DFT results

Within r2SCAN+rVV10, the reaction Hf(NEtMe)4 → C12H31HfN4* + H* (by C-H scission; Hf(NEtMe)4 = tetrakis(ethylmethylamido)hafnium) at a full inhibitor layer of ethanol (bound by EtOH → C2H5O* + ½ H2; 5.7 per nm²) on Ru(0001) (clean surface) (1.57 nm² periodic slab model) (remark: not checked against measurements; an unconfirmed saddle; the inhibitors move aside, over an unknown barrier) is found to have an E$_{TS}$ relative to the separated reactants of 1.08 eV, an activation barrier from the adsorbed state of 1.79 eV and a ΔE$_{TS}$ = E$_{TS}$(with inhibitor) − E$_{TS}$(without inhibitor), best site on each surface of 4.54 eV.
Within r2SCAN+rVV10, the reaction O-H* + Hf(OiPr)4 → O-Hf(OiPr)3* + iPrOH (Hf(OiPr)4 = tetraisopropoxohafnium) at a full inhibitor layer of (dimethylamino)trimethylsilane (bound by SiMe3(NMe2) + H* → SiC3H9* + C2H7N; 2.8 per nm²) on amorphous SiO2 with 4.1 OH per nm² (1.45 nm² cell) (remark: not checked against measurements; one patch of a glass that a learned potential made; the slab has a lower form) is found to have an E$_{TS}$ relative to the separated reactants of 0.34 eV, an activation barrier from the adsorbed state of 1.17 eV, a ΔE$_{TS}$ = E$_{TS}$(with inhibitor) − E$_{TS}$(without inhibitor), best site on each surface of 1.66 eV, a reaction energy to the adsorbed products, relative to the separated reactants of 0.18 eV and a reaction energy between isolated reactants and isolated products of 0.36 eV.